Relaxed structures from a DFT study of a C vacancy near the interface of nitrided SiO2 on the polar faces of 4H-SiC

They can include metastable forms and reference structures, such as a clean host or a free molecule. Learned potentials proposed many of the starting structures, and made any amorphous part.

A periodic cell (C82H3N13O62Si122), relaxed in HSE06:
282
Lattice="11.0972 0 0 -0.4268 11.089 0 -0.4669 -0.38 26.8402" pbc="T T T"
C 8.011 0.729 0.557
C 2.008 2.042 0.722
C 0.258 7.964 0.699
C 10.128 2.987 0.793
C 3.426 7.275 0.754
N 5.001 1.383 0.949
C 1.191 5.094 0.877
N 8.42 8.892 0.896
N 5.44 9.658 0.901
N 10.565 11.005 0.918
N 7.108 3.528 0.953
N 4.1 4.21 0.957
N 9.121 5.902 1.008
N 2.472 10.254 0.971
Si 5.78 4.637 1.19
Si 9.744 1.171 1.317
Si 10.09 9.329 1.308
Si 7.135 10.076 1.277
Si 1.586 0.326 1.389
Si 6.691 1.872 1.368
Si 3.717 2.551 1.38
Si 0.761 3.355 1.427
Si 8.748 4.175 1.42
Si 2.944 5.517 1.445
Si 7.915 7.266 1.434
Si 5.231 7.947 1.371
Si 2.064 8.549 1.373
Si 4.148 10.782 1.397
Si -0.222 6.287 1.468
C 5.86 4.905 3.122
C 9.691 1.165 3.217
C 6.711 1.873 3.249
C 10.14 9.267 3.22
C 7.14 10.067 3.207
C 1.587 0.396 3.271
C 3.704 2.603 3.267
C 0.744 3.357 3.293
C 8.822 4.117 3.284
C 2.882 5.58 3.301
C -0.135 6.312 3.316
C 7.979 7.116 3.304
C 5.002 7.833 3.256
C 2.005 8.516 3.256
C 4.144 10.758 3.279
Si 5.429 3.136 3.837
Si 6.278 0.167 3.899
Si 3.292 0.888 3.913
Si 0.306 1.628 3.89
Si 8.408 2.382 3.884
Si 2.452 3.849 3.916
Si 10.539 4.585 3.914
Si 7.546 5.373 3.868
Si 4.593 6.101 3.865
Si 1.588 6.804 3.907
Si 9.691 7.57 3.91
Si 6.704 8.344 3.905
Si 3.712 9.036 3.896
Si 0.731 9.758 3.889
Si 8.849 10.517 3.854
C 5.436 3.138 5.744
C 6.276 0.165 5.793
C 3.293 0.897 5.799
C 0.303 1.631 5.779
C 8.414 2.376 5.774
C 2.445 3.857 5.794
C 10.545 4.592 5.793
C 7.546 5.352 5.765
C 4.588 6.084 5.765
C 1.586 6.811 5.795
C 9.69 7.563 5.795
C 6.699 8.318 5.796
C 3.709 9.03 5.794
C 0.729 9.758 5.782
C 8.841 10.506 5.758
Si 1.583 0.393 6.4
Si 9.691 1.136 6.389
Si 6.705 1.894 6.397
Si 3.733 2.63 6.394
Si 0.734 3.359 6.402
Si 8.825 4.113 6.385
Si 5.852 4.854 6.402
Si 2.881 5.586 6.399
Si -0.129 6.326 6.404
Si 7.978 7.073 6.408
Si 4.995 7.806 6.414
Si 2.007 8.533 6.426
Si 10.119 9.282 6.413
Si 7.133 10.031 6.415
Si 4.142 10.753 6.422
C 1.583 0.386 8.277
C 9.688 1.128 8.267
C 6.702 1.89 8.29
C 3.738 2.628 8.276
C 0.736 3.36 8.283
C 8.823 4.115 8.262
C 5.848 4.845 8.294
C 2.881 5.585 8.282
C -0.134 6.33 8.281
C 7.981 7.063 8.303
C 4.991 7.795 8.306
C 2.003 8.53 8.322
C 10.118 9.282 8.304
C 7.127 10.02 8.304
C 4.139 10.749 8.314
Si -0.119 -0.083 8.929
Si 7.983 0.656 8.924
Si 4.997 1.389 8.93
Si 2.037 2.101 8.874
Si 10.09 2.863 8.852
Si 7.129 3.617 8.922
Si 4.145 4.35 8.936
Si 1.166 5.119 8.879
Si 9.267 5.825 8.923
Si 6.272 6.566 8.935
Si 0.29 8.041 8.947
Si 8.411 8.792 8.932
Si 5.419 9.514 8.941
Si 3.287 7.299 8.952
Si 2.428 10.255 8.951
C 2.045 2.086 10.736
C 10.081 2.856 10.701
C 1.165 5.128 10.742
C -0.113 -0.078 10.833
C 7.984 0.655 10.819
C 4.99 1.385 10.825
C 7.135 3.617 10.818
C 4.145 4.348 10.846
C 9.27 5.819 10.825
C 6.273 6.562 10.832
C 8.412 8.797 10.825
C 5.411 9.499 10.84
C 3.277 7.287 10.858
C 0.276 8.035 10.855
C 2.419 10.245 10.861
Si 0.73 3.354 11.13
Si 9.705 1.164 11.424
Si 6.697 1.893 11.429
Si 8.862 4.082 11.428
Si 7.989 7.065 11.428
Si 7.117 10.018 11.441
Si 1.586 0.413 11.494
Si 3.703 2.619 11.451
Si 5.863 4.84 11.471
Si 2.844 5.558 11.486
Si -0.124 6.294 11.482
Si 4.983 7.767 11.489
Si 1.981 8.511 11.483
Si 10.115 9.297 11.468
Si 4.137 10.742 11.452
C 0.73 3.344 12.854
C 9.723 1.187 13.322
C 6.68 1.899 13.298
C 8.898 4.064 13.349
C 7.995 7.075 13.293
C 7.107 10.025 13.325
C 4.132 10.723 13.342
C 3.684 2.627 13.359
C 5.902 4.845 13.386
C 2.822 5.515 13.427
C -0.136 6.266 13.437
C 4.964 7.733 13.412
C 1.961 8.495 13.369
C 10.108 9.325 13.378
C 1.586 0.43 13.482
Si 6.253 0.175 13.929
Si 0.354 1.855 13.877
Si 8.402 2.37 13.915
Si 2.206 3.748 13.873
Si -0.378 4.395 13.886
Si 7.66 5.348 13.915
Si 3.677 8.993 13.925
Si 8.801 10.568 13.928
Si 3.33 0.902 13.99
Si 5.417 3.139 13.98
Si 9.67 7.598 13.957
Si 6.696 8.281 13.958
Si 4.551 5.971 14.058
Si 1.557 6.74 14.082
Si 0.712 9.755 14.063
C 0.729 3.311 15.168
H 6.712 8.284 15.438
O 7.948 5.476 15.529
O 3.473 8.945 15.548
O 3.637 0.978 15.612
O 8.386 2.195 15.554
O 8.555 10.745 15.562
N 6.301 0.418 15.672
N 5.372 3.106 15.742
O 4.562 5.674 15.701
N 9.491 7.796 15.674
N 0.727 9.434 15.81
N 1.614 6.798 15.864
Si 7.923 0.756 16.173
Si 5.054 1.468 16.273
H 0.713 3.281 16.256
Si 2.117 8.439 16.279
Si 8.981 6.334 16.431
Si 5.019 4.487 16.737
O 10.35 5.454 16.686
Si -0.627 8.794 16.703
Si 0.591 6.268 17.187
O 6.141 5.135 17.727
O 0.004 7.69 17.725
O 7.934 0.838 17.754
O 3.924 3.917 17.836
O 8.23 6.746 17.773
O 2.563 8.41 17.809
O 9.804 9.726 17.848
O 4.895 1.503 17.887
O 1.1 5.658 18.63
Si 6.895 6.301 18.554
Si 3.993 2.565 18.743
O 5.952 7.609 18.715
O 0.244 0.688 18.92
O 2.512 1.968 18.974
Si 7.601 0.328 19.237
O 6.008 10.288 19.249
Si 2.435 8.839 19.342
Si 10 10.475 19.265
O 2.032 10.403 19.351
Si 1.716 0.731 19.6
Si 5.51 8.804 19.715
O 8.533 10.783 19.802
O 7.47 5.763 19.963
O 3.919 8.754 19.962
O 7.359 1.66 20.112
Si 0.674 6.358 20.072
O 1.388 7.838 20.083
O 4.634 2.751 20.205
O 10.144 6.137 20.287
O -0.387 9.825 20.611
Si 8.785 5.399 20.837
O 8.915 3.765 20.862
O 6.186 8.459 21.123
O 1.482 0.826 21.214
Si 7.892 2.591 21.333
O 1.301 5.686 21.412
Si 5.122 2.536 21.724
O 6.542 3.302 21.907
Si 0.252 10.654 21.877
O 5.443 0.999 22.148
O 7.803 10.104 22.292
O 8.447 5.846 22.352
O 8.575 1.644 22.457
Si 6.611 9.056 22.538
O 3.964 3.027 22.716
O 10.593 0.057 22.84
O 1.297 9.854 22.833
Si 9.014 0.198 23.045
Si 1.414 5.756 23.017
O 5.395 9.786 23.299
O 7.037 7.824 23.432
O 1.829 4.289 23.516
O 2.565 6.782 23.517
Si 5.32 0.2 23.552
Si 7.705 6.402 23.661
O 0.044 6.169 23.761
O 3.763 0.162 23.898
Si 3.157 3.537 24.005
Si 2.099 10.273 24.19
O 6.605 5.385 24.283
O 8.643 -0.017 24.62
O 6.172 0.873 24.774
O 4.165 4.504 24.794
O 8.79 6.691 24.801
Si 3.163 7.424 24.869
O 2.733 8.969 24.893
O 2.617 2.41 25.017
O 4.75 7.083 24.973
Si 10.233 6.091 25.098
O 1.546 0.026 25.168
O -0.052 2.12 25.223
Si 5.295 5.557 25.202
O 8.305 2.372 25.325
O 10.006 4.497 25.429
Si 7.627 0.88 25.521
Si 1.41 1.564 25.686
Si 9.758 2.931 25.811
O 2.598 6.7 26.212
O -0.195 7.159 26.151
H 0.782 4.707 26.629
O 5.604 5.316 26.791

A periodic cell (C82H3N13O62Si122), relaxed in HSE06:
282
Lattice="11.0972 0 0 -0.4268 11.089 0 -0.4669 -0.38 26.8402" pbc="T T T"
C 8.005 0.751 0.543
C 2.005 2.051 0.713
C 3.37 7.288 0.748
C 0.255 7.989 0.7
C 10.13 3.003 0.769
N 4.999 1.416 0.929
N 7.117 3.584 0.886
N 4.068 4.237 0.926
C 1.188 5.105 0.867
O 6.499 7.192 0.947
N 8.45 8.916 0.9
N 5.42 9.674 0.89
N 10.569 11.03 0.913
Si 5.768 4.739 1.008
N 9.171 5.92 0.987
N 2.468 10.274 0.97
Si 9.742 1.193 1.304
Si 6.688 1.923 1.337
Si 5.084 8.002 1.34
Si 10.105 9.364 1.312
Si 7.135 10.096 1.264
Si 1.586 0.349 1.391
Si 3.712 2.582 1.365
Si 0.759 3.365 1.413
Si 8.756 4.188 1.395
Si 2.927 5.525 1.442
Si 8.081 7.269 1.433
Si 2.041 8.576 1.377
Si 4.143 10.82 1.387
Si -0.186 6.303 1.463
C 5.856 4.931 3.074
C 9.69 1.188 3.205
C 6.711 1.91 3.22
C 4.988 7.862 3.218
C 10.146 9.294 3.222
C 7.138 10.093 3.188
C 1.587 0.42 3.27
C 3.702 2.631 3.251
C 0.742 3.376 3.281
C 8.823 4.142 3.259
C 2.877 5.599 3.294
C -0.128 6.335 3.311
C 7.997 7.142 3.28
C 1.999 8.543 3.258
C 4.142 10.789 3.268
Si 5.429 3.181 3.803
Si 7.535 5.393 3.834
Si 4.596 6.117 3.835
Si 8.848 10.54 3.844
Si 6.276 0.2 3.877
Si 3.292 0.919 3.905
Si 0.303 1.651 3.883
Si 8.405 2.408 3.865
Si 2.449 3.87 3.906
Si 10.539 4.606 3.902
Si 1.591 6.826 3.906
Si 9.702 7.595 3.913
Si 6.702 8.367 3.87
Si 3.708 9.066 3.889
Si 0.732 9.785 3.893
C 5.434 3.161 5.723
C 7.544 5.373 5.741
C 4.586 6.106 5.745
C 8.838 10.526 5.747
C 6.275 0.188 5.774
C 3.292 0.919 5.79
C 0.3 1.65 5.771
C 8.412 2.398 5.758
C 2.442 3.876 5.785
C 10.543 4.612 5.782
C 1.586 6.831 5.792
C 9.69 7.583 5.791
C 6.695 8.336 5.767
C 3.709 9.052 5.784
C 0.729 9.779 5.782
Si 1.582 0.415 6.395
Si 9.688 1.157 6.378
Si 6.701 1.918 6.38
Si 3.734 2.652 6.383
Si 0.731 3.379 6.394
Si 8.822 4.134 6.371
Si 5.851 4.874 6.384
Si 2.882 5.605 6.389
Si -0.129 6.344 6.399
Si 7.974 7.09 6.392
Si 4.994 7.823 6.399
Si 2.007 8.553 6.422
Si 10.117 9.303 6.408
Si 7.129 10.049 6.398
Si 4.142 10.775 6.411
C 8.819 4.132 8.25
C 1.581 0.403 8.272
C 9.685 1.145 8.257
C 6.699 1.907 8.277
C 3.736 2.645 8.266
C 0.733 3.377 8.275
C 5.845 4.861 8.281
C 2.88 5.601 8.273
C -0.136 6.345 8.275
C 7.977 7.079 8.29
C 4.989 7.811 8.293
C 2.002 8.546 8.316
C 10.115 9.299 8.298
C 7.123 10.034 8.289
C 4.137 10.765 8.304
Si 10.086 2.879 8.844
Si -0.122 -0.067 8.923
Si 7.979 0.671 8.912
Si 4.995 1.405 8.921
Si 2.035 2.118 8.868
Si 7.126 3.633 8.912
Si 4.144 4.366 8.928
Si 1.164 5.134 8.874
Si 9.263 5.841 8.915
Si 6.269 6.581 8.926
Si 3.286 7.314 8.945
Si 0.288 8.057 8.942
Si 8.408 8.807 8.923
Si 5.416 9.529 8.931
Si 2.426 10.271 8.946
C 2.042 2.098 10.729
C 10.078 2.869 10.694
C 1.163 5.141 10.737
C -0.116 -0.067 10.827
C 7.98 0.666 10.809
C 4.987 1.396 10.817
C 7.132 3.629 10.81
C 4.143 4.36 10.84
C 9.266 5.83 10.819
C 6.27 6.574 10.825
C 0.273 8.046 10.849
C 8.409 8.808 10.816
C 5.407 9.51 10.832
C 3.275 7.299 10.853
C 2.416 10.257 10.856
Si 0.727 3.366 11.125
Si 9.701 1.176 11.416
Si 6.694 1.903 11.423
Si 3.7 2.63 11.445
Si 8.858 4.093 11.424
Si 7.985 7.076 11.423
Si 7.113 10.029 11.432
Si 4.134 10.752 11.447
Si 1.583 0.424 11.489
Si 5.859 4.851 11.466
Si 2.841 5.569 11.483
Si -0.128 6.305 11.479
Si 4.98 7.777 11.485
Si 1.978 8.521 11.48
Si 10.112 9.307 11.464
C 0.725 3.353 12.849
C 9.719 1.195 13.315
C 6.676 1.906 13.293
C 8.893 4.071 13.347
C 7.99 7.083 13.289
C 7.104 10.033 13.316
C 4.129 10.728 13.338
C 3.68 2.634 13.354
C 5.898 4.851 13.383
C 2.818 5.522 13.428
C -0.142 6.273 13.436
C 4.96 7.74 13.412
C 1.956 8.5 13.37
C 10.105 9.33 13.375
C 1.582 0.436 13.479
Si 6.25 0.181 13.923
Si 0.35 1.862 13.872
Si 8.398 2.376 13.914
Si 2.201 3.754 13.869
Si -0.383 4.402 13.882
Si 7.655 5.355 13.913
Si 3.671 8.998 13.927
Si 8.799 10.574 13.919
Si 3.327 0.908 13.985
Si 5.414 3.144 13.977
Si 9.663 7.605 13.962
Si 6.692 8.29 13.954
Si 4.549 5.975 14.063
Si 1.551 6.743 14.086
Si 0.708 9.759 14.066
C 0.724 3.317 15.163
H 6.71 8.296 15.433
O 7.936 5.486 15.528
O 3.635 0.979 15.606
O 8.384 2.192 15.553
O 3.463 8.944 15.551
O 8.559 10.743 15.554
N 6.301 0.418 15.667
N 5.371 3.104 15.739
O 4.567 5.671 15.707
N 9.478 7.802 15.681
N 0.72 9.432 15.813
N 1.602 6.794 15.871
Si 7.925 0.749 16.169
Si 5.053 1.465 16.269
H 0.708 3.287 16.25
Si 2.108 8.433 16.285
Si 8.97 6.335 16.437
Si 5.019 4.479 16.743
O 10.34 5.454 16.682
Si -0.636 8.798 16.712
Si 0.574 6.265 17.201
O 6.147 5.104 17.742
O -0.01 7.69 17.731
O 7.95 0.803 17.751
O 3.918 3.902 17.837
O 8.229 6.722 17.793
O 2.553 8.385 17.815
O 4.895 1.493 17.883
O 9.808 9.732 17.865
Si 6.905 6.259 18.584
Si 3.992 2.549 18.746
O 1.053 5.644 18.652
O 5.949 7.557 18.748
O 0.23 0.682 18.971
O 2.515 1.939 18.987
Si 7.592 0.287 19.226
O 5.998 10.248 19.217
Si 9.992 10.46 19.298
Si 2.421 8.809 19.352
O 2.015 10.372 19.351
Si 1.717 0.707 19.623
Si 5.502 8.774 19.721
O 8.513 10.742 19.829
O 7.486 5.71 19.989
O 3.909 8.725 19.966
O 7.335 1.621 20.093
Si 0.661 6.326 20.116
O 1.368 7.813 20.095
O 4.638 2.738 20.206
O 10.139 6.077 20.401
O -0.39 9.806 20.64
O 8.916 3.685 20.902
Si 8.764 5.32 20.912
O 6.189 8.466 21.126
O 1.513 0.786 21.242
Si 7.883 2.505 21.343
O 1.351 5.669 21.435
Si 5.116 2.496 21.725
O 6.548 3.233 21.932
Si 0.276 10.617 21.906
O 5.42 0.947 22.126
O 8.528 1.488 22.428
O 8.346 5.69 22.436
O 7.928 9.881 22.401
Si 6.625 8.95 22.578
O 3.966 2.997 22.717
O 10.626 0.031 22.877
O 1.321 9.806 22.855
Si 1.478 5.741 23.041
Si 9.039 0.087 23.07
O 5.464 9.773 23.331
O 6.848 7.63 23.427
Si 5.341 0.174 23.548
O 2.67 6.728 23.536
O 1.857 4.269 23.554
O 0.114 6.193 23.779
Si 7.644 6.292 23.762
O 3.79 0.116 23.914
Si 3.183 3.497 24.026
Si 2.134 10.22 24.212
O 8.652 -0.053 24.648
O 6.674 5.303 24.614
O 8.827 6.75 24.745
O 6.189 0.888 24.752
O 4.204 4.418 24.84
Si 3.211 7.357 24.92
O 2.81 8.919 24.893
O 2.632 2.349 25.005
Si 10.251 6.12 25.08
O 1.568 -0.02 25.182
O -0.036 2.114 25.21
O 4.75 6.937 25.242
O 8.333 2.368 25.285
O 10.008 4.516 25.399
Si 7.639 0.887 25.503
Si 5.309 5.385 25.517
Si 1.417 1.53 25.677
Si 9.776 2.942 25.781
O 2.476 6.714 26.225
O -0.219 7.191 26.156
H 0.784 4.724 26.62

A periodic cell (C82H3N13O62Si122, charge -1, net moment 1 μB), relaxed in HSE06:
282
Lattice="11.0972 0 0 -0.4268 11.089 0 -0.4669 -0.38 26.8402" pbc="T T T"
C 8.016 0.714 0.568
C 2.029 2.046 0.73
C 0.264 7.958 0.71
C 10.15 2.965 0.813
C 3.412 7.293 0.767
C 1.242 5.083 0.893
N 8.393 8.827 0.905
N 5.415 9.698 0.903
N 10.562 10.985 0.927
N 5.01 1.409 0.958
N 7.146 3.545 0.955
N 4.158 4.245 0.98
N 9.252 5.859 1.015
N 2.47 10.263 0.979
Si 5.873 4.731 1.179
Si 9.75 1.155 1.325
Si 10.059 9.292 1.309
Si 7.128 10.03 1.279
Si 1.585 0.323 1.394
Si 6.704 1.892 1.369
Si 3.748 2.591 1.385
Si 0.782 3.353 1.435
Si 8.784 4.183 1.433
Si 7.883 7.115 1.431
Si 5.218 7.967 1.367
Si 2.06 8.553 1.372
Si 4.147 10.807 1.404
Si 2.982 5.522 1.454
Si -0.164 6.269 1.482
C 9.694 1.16 3.229
C 5.865 4.904 3.16
C 10.138 9.264 3.228
C 7.139 10.063 3.215
C 1.587 0.4 3.28
C 6.717 1.881 3.256
C 3.709 2.613 3.277
C 0.754 3.358 3.306
C 8.834 4.117 3.302
C 2.893 5.587 3.317
C -0.113 6.315 3.336
C 7.991 7.109 3.323
C 4.991 7.842 3.277
C 2.006 8.523 3.263
C 4.143 10.768 3.29
Si 5.434 3.149 3.842
Si 6.282 0.17 3.896
Si 3.294 0.898 3.915
Si 0.307 1.63 3.893
Si 8.413 2.384 3.887
Si 2.461 3.857 3.92
Si 10.549 4.589 3.921
Si 7.551 5.374 3.873
Si 4.602 6.108 3.876
Si 1.6 6.81 3.915
Si 9.691 7.566 3.909
Si 6.707 8.334 3.889
Si 3.712 9.041 3.901
Si 0.729 9.758 3.887
Si 8.847 10.51 3.854
C 6.279 0.166 5.798
C 3.294 0.902 5.807
C 0.305 1.632 5.788
C 8.418 2.376 5.784
C 5.439 3.136 5.758
C 2.45 3.86 5.805
C 10.552 4.593 5.806
C 7.553 5.348 5.781
C 4.593 6.087 5.782
C 1.595 6.815 5.81
C 9.697 7.562 5.805
C 6.702 8.316 5.799
C 3.709 9.038 5.807
C 0.731 9.76 5.788
C 8.843 10.505 5.766
Si 1.585 0.395 6.4
Si 9.693 1.135 6.39
Si 6.708 1.894 6.399
Si 3.737 2.632 6.397
Si 0.738 3.361 6.405
Si 8.83 4.113 6.389
Si 5.858 4.854 6.405
Si 2.888 5.589 6.404
Si -0.122 6.328 6.407
Si 7.982 7.072 6.406
Si 4.999 7.81 6.413
Si 2.01 8.538 6.429
Si 10.121 9.28 6.412
Si 7.134 10.027 6.412
Si 4.144 10.757 6.422
C 1.585 0.387 8.284
C 9.691 1.128 8.274
C 6.706 1.89 8.299
C 3.74 2.63 8.285
C 0.739 3.361 8.293
C 8.827 4.114 8.272
C 5.851 4.845 8.305
C 2.884 5.586 8.292
C -0.13 6.33 8.29
C 7.984 7.064 8.31
C 4.993 7.798 8.314
C 2.005 8.532 8.331
C 10.121 9.283 8.311
C 7.129 10.02 8.309
C 4.141 10.752 8.321
Si -0.117 -0.083 8.93
Si 7.986 0.655 8.925
Si 5 1.391 8.932
Si 2.039 2.102 8.877
Si 10.093 2.863 8.855
Si 7.132 3.618 8.924
Si 4.149 4.351 8.939
Si 1.168 5.12 8.883
Si 9.269 5.826 8.924
Si 6.274 6.568 8.936
Si 0.292 8.042 8.949
Si 8.413 8.793 8.932
Si 5.421 9.516 8.942
Si 3.29 7.301 8.953
Si 2.43 10.257 8.953
C 2.047 2.087 10.742
C 10.083 2.856 10.709
C 1.167 5.129 10.749
C -0.111 -0.078 10.838
C 7.987 0.655 10.825
C 4.992 1.386 10.831
C 7.138 3.618 10.825
C 9.271 5.819 10.832
C 6.275 6.563 10.838
C 8.414 8.797 10.83
C 5.413 9.501 10.845
C 4.147 4.349 10.853
C 3.279 7.289 10.865
C 0.277 8.035 10.861
C 2.421 10.247 10.867
Si 0.732 3.354 11.133
Si 9.707 1.164 11.426
Si 6.699 1.893 11.431
Si 8.864 4.082 11.431
Si 7.99 7.066 11.428
Si 7.119 10.018 11.442
Si 1.588 0.414 11.494
Si 3.704 2.62 11.452
Si 5.865 4.841 11.471
Si 2.845 5.559 11.486
Si -0.123 6.294 11.483
Si 4.985 7.768 11.489
Si 1.982 8.512 11.483
Si 10.116 9.298 11.469
Si 4.139 10.743 11.453
C 0.731 3.345 12.859
C 9.724 1.188 13.328
C 6.681 1.9 13.302
C 7.996 7.075 13.296
C 7.108 10.025 13.329
C 4.133 10.724 13.345
C 3.685 2.628 13.363
C 8.899 4.065 13.355
C 5.903 4.845 13.39
C 2.822 5.516 13.431
C -0.135 6.266 13.442
C 4.965 7.734 13.417
C 1.961 8.496 13.373
C 10.108 9.326 13.382
C 1.586 0.432 13.485
Si 6.253 0.174 13.928
Si 0.355 1.856 13.881
Si 8.403 2.371 13.919
Si 2.207 3.749 13.874
Si -0.377 4.396 13.888
Si 7.66 5.348 13.917
Si 3.678 8.994 13.927
Si 8.801 10.569 13.931
Si 3.329 0.902 13.988
Si 5.419 3.14 13.98
Si 9.671 7.599 13.957
Si 6.697 8.281 13.96
Si 4.551 5.972 14.057
Si 1.558 6.742 14.082
Si 0.713 9.757 14.064
C 0.732 3.313 15.172
H 6.715 8.283 15.44
O 7.943 5.478 15.533
O 3.633 0.978 15.611
O 8.383 2.194 15.56
O 3.474 8.946 15.551
O 8.552 10.746 15.568
N 6.298 0.416 15.672
N 5.373 3.105 15.743
O 4.556 5.674 15.701
N 9.489 7.799 15.675
N 0.726 9.437 15.812
N 1.612 6.801 15.866
Si 7.918 0.756 16.177
Si 5.052 1.466 16.268
H 0.718 3.284 16.26
Si 2.116 8.441 16.281
Si 8.974 6.339 16.432
Si 5.015 4.487 16.734
O 10.343 5.459 16.692
Si -0.629 8.796 16.701
Si 0.586 6.271 17.186
O 6.13 5.145 17.726
O 0.002 7.695 17.724
O 7.916 0.839 17.758
O 3.921 3.912 17.833
O 8.216 6.757 17.768
O 2.562 8.417 17.811
O 9.797 9.725 17.844
O 4.888 1.494 17.88
O 1.098 5.663 18.626
Si 6.881 6.314 18.551
Si 3.988 2.557 18.735
O 5.94 7.622 18.718
O 0.24 0.689 18.901
O 2.502 1.971 18.96
Si 7.595 0.336 19.247
Si 2.429 8.846 19.345
O 6.003 10.293 19.272
O 2.029 10.411 19.348
Si 9.997 10.479 19.258
Si 1.707 0.737 19.593
Si 5.503 8.808 19.734
O 8.533 10.791 19.794
O 7.449 5.776 19.959
O 3.911 8.761 19.97
O 7.361 1.671 20.116
Si 0.655 6.368 20.063
O 1.379 7.844 20.076
O 4.638 2.725 20.19
O 10.121 6.153 20.244
O -0.389 9.832 20.6
Si 8.772 5.422 20.827
O 8.889 3.788 20.862
O 6.175 8.449 21.14
O 1.462 0.84 21.201
Si 7.873 2.611 21.343
O 1.25 5.695 21.409
Si 5.099 2.517 21.721
O 6.508 3.305 21.904
Si 0.237 10.667 21.873
O 5.448 0.99 22.157
O 8.462 5.898 22.332
O 7.755 10.166 22.258
O 8.571 1.681 22.467
Si 6.609 9.076 22.545
O 3.891 2.977 22.662
O 10.567 0.064 22.82
O 1.285 9.875 22.823
Si 8.991 0.224 23.044
Si 1.348 5.745 23.021
O 5.379 9.777 23.307
O 7.12 7.884 23.445
O 1.756 4.258 23.465
O 2.49 6.772 23.52
Si 5.315 0.195 23.567
Si 7.702 6.417 23.65
O -0.018 6.155 23.765
O 3.755 0.162 23.896
Si 3.096 3.522 23.95
O 6.544 5.406 24.145
Si 2.087 10.277 24.191
O 8.627 -0.026 24.61
O 4.106 4.532 24.657
O 6.171 0.865 24.783
O 8.743 6.614 24.842
O 4.717 7.093 24.868
Si 3.129 7.417 24.856
O 2.705 8.964 24.876
O 2.594 2.413 24.997
Si 5.249 5.561 25.096
Si 10.207 6.06 25.134
O 1.541 0.024 25.171
O -0.061 2.085 25.229
O 8.31 2.353 25.338
O 10.032 4.459 25.433
Si 7.626 0.865 25.544
Si 1.408 1.562 25.701
Si 9.763 2.906 25.837
O 2.609 6.699 26.213
O -0.206 7.145 26.155
H 0.822 4.701 26.645
O 5.557 5.271 26.642
